We ran DD-RSH-CAM on the point defect O(P) in P14 Sr3 [P21/c, #14] (atomic position 4e: 0.25, 0.0, 0.68) and found that its trap level E_t − E_v (0/+) is 1.85 eV, its trap depth E_c − E_t (0/+) is 0.90 eV, its trap level E_t − E_v (-/0) is 1.85 eV, its trap depth E_c − E_t (-/0) is 0.90 eV, its trap level E_t − E_v (2-/-) is 2.03 eV and its trap depth E_c − E_t (2-/-) is 0.72 eV.
When Li on Be's site in CdBeSe2 [Pna21] is calculated with r2SCAN with HSE06 band edges (remark: further charges may be stable), the spectral width of the emission at T = 300 K (e⁻ capture, initial q = 0) is 0.39 eV.
We ran DD-RSH-CAM on the point defect K(i) in Hf1 O2 [Pca21, #29] (remark: further charges may be stable) and found that its zero-phonon line for hole capture in charge state 0 is 5.50 eV, its Franck–Condon shift for hole capture at charge 0 is 1.38 eV, its mean phonon energy of the q → q + 1 hole-capture transition with q = 0 is 58 meV, its lower bound on the Huang–Rhys factor S for hole capture in charge state 0 is 23.8, its classical NMP hole-capture barrier (initial charge state 0) is 3.06 eV and its free-to-bound emission peak (radiative hole capture, initial q = 0) is 4.11 eV.
When a (20-1) slab of Ag3 P11 [Cm, #8] (top layer P, then Ag and, on the other side, top layer 2 P, then P and Ag) is calculated with DFT-r2SCAN, the surface energy γ̄ (mean of top and bottom surfaces) is 0.51 J/m², the unoccupied surface-state position below the conduction band edge is 0.50 eV and the mean direction-averaged surface stress (tensile positive) is -0.4 N/m.
When the point defect F(O) in O8 Sn3 Ti1 [Immm, #71] (8m site (0.24, 0, 0.19), most favorable growth conditions for the defect) is calculated with r2SCAN with HSE06 band edges (remark: further charges may be stable), the defect formation energy with E_F halfway between the VBM and CBM is -0.77 eV.
We ran DFT-HSE06 on Li on Hg's site in HgZn3Te4 [Pmn21] and found that its trap level E_t − E_v (-/0) is 0.05 eV and its trap depth E_c − E_t (-/0) is 1.59 eV.
When Sn(Si)–C(Si) in alpha-quartz SiO2 is calculated with DFT-HSE06 (remark: the host may rearrange around C_Si–Sn_Si(-2); shallow levels aren't counted), the lowest stable charge state q_min is -2 e.
When Mg(Hf)–F(O) in Hf1 O4 Zr1 [Pc, #7] (ordered arrangement of the alloy atoms) is calculated with DFT-HSE06 (remark: the host may rearrange around F_O–Mg_Hf(+1)), the metastable trap level E_t − E_v (0/+) is 1.72 eV and the metastable trap depth E_c − E_t (0/+) is 3.86 eV.